First-principles data

PBEsol predicts that BaZrF6 (Fm-3m) (-1.5% biaxial strain in the (110) plane) has an onset of strong absorption (10 per μm) of 7.466 eV, a reflectance at 589 nm of 3.247 %, a refractive index at 589 nm of 1.440, an extinction coefficient at 589 nm of 0.000, a refractive index at 193 nm of 1.663 and an extinction coefficient at 193 nm of 0.000.
mBJ predicts that Cs2AlGaC4O12 (P-1) (-2% uniaxial strain along [100]) has an onset of strong absorption (10 per μm) of 7.382 eV, a reflectance at 589 nm of 4.756 %, a refractive index at 589 nm of 1.558, an extinction coefficient at 589 nm of 0.000, a refractive index at 193 nm of 1.743 and an extinction coefficient at 193 nm of 0.000.
LDA predicts that Pb3Cl2Br4 (P-3m1) (on the lattice of Sn3Cl2Br4) has an onset of strong absorption (10 per μm) of 3.417 eV, a reflectance at 589 nm of 19.91 %, a refractive index at 589 nm of 2.612, an extinction coefficient at 589 nm of 0.000, a refractive index at 193 nm of 1.006 and an extinction coefficient at 193 nm of 2.042.
r2SCAN gives CdHg3Zn3S7 (R3m) an onset of strong absorption (10 per μm) of 2.538 eV, a reflectance at 589 nm of 22.01 %, a refractive index at 589 nm of 2.723, an extinction coefficient at 589 nm of 0.325, a refractive index at 193 nm of 2.358 and an extinction coefficient at 193 nm of 1.928.
SCAN predicts that BaPbAl4Se4Te4 (C222) has an onset of strong absorption (10 per μm) of 2.743 eV, a reflectance at 589 nm of 25.97 %, a refractive index at 589 nm of 3.078, an extinction coefficient at 589 nm of 0.000, a refractive index at 193 nm of 1.817 and an extinction coefficient at 193 nm of 2.052.
r2SCAN gives NiN4H6O4 (C2/m) an onset of strong absorption (10 per μm) of 2.947 eV, a reflectance at 589 nm of 12.38 %, a refractive index at 589 nm of 2.085, an extinction coefficient at 589 nm of 0.021, a refractive index at 193 nm of 0.763 and an extinction coefficient at 193 nm of 1.040.
HSE06 gives Ca4GaTaO8 (Cmmm) an onset of strong absorption (10 per μm) of 5.619 eV, a reflectance at 589 nm of 10.33 %, a refractive index at 589 nm of 1.947, an extinction coefficient at 589 nm of 0.000, a refractive index at 193 nm of 2.302 and an extinction coefficient at 193 nm of 0.518.
PBEsol predicts that CdTiBr6 (R-3) has an onset of strong absorption (10 per μm) of 1.498 eV, a reflectance at 589 nm of 31.92 %, a refractive index at 589 nm of 2.321, an extinction coefficient at 589 nm of 1.615, a refractive index at 193 nm of 2.001 and an extinction coefficient at 193 nm of 0.452.
r2SCAN predicts that Cd2GeO4 (I4/mmm) (remark: doubtful: two programs disagree under PBEsol) has an onset of strong absorption (10 per μm) of 3.179 eV.
PBEsol predicts that Mg2SiO4 (P-3m1) (-2.25% uniaxial strain along [1-100], other dimensions held) has an onset of strong absorption (10 per μm) of 6.045 eV, a reflectance at 589 nm of 7.291 %, a refractive index at 589 nm of 1.740, an extinction coefficient at 589 nm of 0.000, a refractive index at 193 nm of 2.005 and an extinction coefficient at 193 nm of 0.183. Experiment gives unstrained Mg2SiO4 (olivine) a refractive index of 1.651 (at 589 nm, mean index).
r2SCAN predicts that AlGaN2 (P-3m1) has an onset of strong absorption (10 per μm) of 4.947 eV, a reflectance at 589 nm of 17.73 %, a refractive index at 589 nm of 2.454, an extinction coefficient at 589 nm of 0.000, a refractive index at 193 nm of 3.368 and an extinction coefficient at 193 nm of 0.823.
PBEsol predicts that SiC (P3m1) has an onset of strong absorption (10 per μm) of 4.484 eV, a reflectance at 589 nm of 22.99 %, a refractive index at 589 nm of 2.842, an extinction coefficient at 589 nm of 0.000, a refractive index at 193 nm of 4.030 and an extinction coefficient at 193 nm of 2.061. Measurements on SiC (hexagonal (moissanite), P63mc) find a refractive index of 2.65 (single crystal).